With LDA, we obtain for CaF2 in Fm-3m, No. 225 a hole mass (harmonic mean over directions) of 1.900 m_e.